First-principles data

ordered Sr0.5Ca3.5Pd (Fm-3m) was studied in r2SCAN meta-GGA, where its spectral width of the transparent region above the lowest plasmon frequency equals 0.00 eV, its width of the photon-energy range with indefinite permittivity equals 0.00 eV, its chroma C* equals 12, its lightness in CIE L*a*b* colour space equals 88, its CIE a* equals -5 and its CIE 1976 colour parameter b* equals 10.